## clean (100) surface of silicon with p(2×2) ordering of buckled dimers, C atom (bonded to 2 H, N and C) of intact adsorbed EtNH2, at a coverage of 0.85/nm²
HSE06 ΔSCF on r²SCAN+rVV10 geometries results
core-level C 1s binding energy (from the vacuum level of the adsorbate-free surface, calibrated to one measured line): 291.72 eV

## fluorinated (1̄11) surface of monoclinic HfO₂ with 18.3 F atoms per nm², C atom (bonded to O and 2 C) of intact adsorbed acetone, at a coverage of 0.76/nm²
r²SCAN ΔSCF on r²SCAN+rVV10 geometries results
remark: its lab check passed, but had no case like this; the surface is metastable, as it has a lower form; a bond of the surface opens; less sure, as electrons probably drifted into a level that the hole pulls down
core-level C 1s binding energy (from the vacuum level of the adsorbate-free surface, calibrated to one measured line): 295.08 eV